Simulation summary

Calculations on zinc tin trioxide in R32 with DFT (PBEsol) (remark: doubtful) yield a total (electronic + ionic) dielectric constant of 14.9.